PBEsol gives a neutral Ga vacancy in GaAlAsSb in P3m1 (36-atom cell, from the pure elements) a ΔE_f of 2.56 eV.
r2SCAN+SOC gives the point defect Pd_{Zn}[0] in tetragonal MgPd2Zn in I4/mmm (32-atom supercell, elemental reference states) (remark: doubtful: it includes the strain energy of another functional's geometry) a ΔE_f of 0.53 eV.
r2SCAN gives the point defect V_{Pt}[0] in tetragonal MgPt4PdSb in P4/mmm (28-atom supercell, elemental reference states) a ΔE_f of 1.41 eV.
HSE06 gives the point defect V_{C}[0] in orthorhombic CsRbC2 in Pnma (32-atom supercell, elemental reference states) (remark: doubtful: it includes the strain energy of another functional's geometry) a ΔE_f of 3.43 eV.
r2SCAN gives a neutral Pd vacancy (site 5 of 7) in PtPd14Bi in Amm2 (32-atom cell, from the pure elements) a ΔE_f of 1.34 eV.
r2SCAN+rVV10 predicts that the point defect V_{Mg}[0] (site 1 of 2) in rhombohedral Mg2Cd3S5 in R3m (30-atom supercell, elemental reference states) has a ΔE_f of 6.53 eV.
PBEsol predicts that the point defect V_{Si}[0] in rhombohedral BaAu3Si in R3 (35-atom supercell, elemental reference states) (remark: doubtful) has a ΔE_f of 1.72 eV.
r2SCAN gives the point defect H_{i}[0] in trigonal CsGaBiH in P3m1 (36-atom supercell, elemental reference states) (remark: doubtful) a ΔE_f of 0.78 eV.
MACE-MPA-0 (machine-learned potential) predicts that the point defect V_{Si}[0] (next to 4 Ni and 6 Si) in monoclinic TiNiSi4 in C2/m (36-atom supercell, elemental reference states) has a ΔE_f of 0.93 eV.
rVV10 predicts that the point defect V_{Se}[0] (next to 4 Mg) in triclinic Mg2CdZn2Se5 in P1 (30-atom supercell, elemental reference states) (remark: doubtful: it includes the strain energy of another functional's geometry) has a ΔE_f of 3.58 eV.
HSE06 predicts that the point defect V_{Cr}[0] (next to 3 Cr, 5 Mo and 6 W) in trigonal WMoCr in P3m1 (36-atom supercell, elemental reference states) (remark: doubtful: it includes the strain energy of another functional's geometry) has a ΔE_f of 2.55 eV.
mBEEF predicts that a neutral Ag-on-Al antisite (next to 8 Al and 4 Ti) in TiAgCuAl9 in P4mm (24-atom cell, from the pure elements) (remark: doubtful: it includes the strain energy of another functional's geometry) has a ΔE_f of 0.41 eV.
r2SCAN+SOC gives the point defect V_{Mg}[0] (site 3 of 3) in tetragonal Mg3ZrIr4 in P4/mmm (32-atom supercell, elemental reference states) (remark: doubtful: it includes the strain energy of another functional's geometry) a ΔE_f of 3.55 eV.
r2SCAN gives the point defect Al_{Ga}[0] in rhombohedral GaAlS3 in R32 (40-atom supercell, elemental reference states) a ΔE_f of -1.46 eV.
r2SCAN predicts that the point defect As_{Ga}[0] (site 3 of 3) in orthorhombic Ga5Al2As7 in Imm2 (28-atom supercell, elemental reference states) has a ΔE_f of 2.32 eV.
HSE06 gives the point defect V_{Nb}[0] (site 1 of 2) in triclinic Ta3Nb2TiC6 in P1 (24-atom supercell, elemental reference states) (remark: doubtful: it includes the strain energy of another functional's geometry) a ΔE_f of 5.46 eV.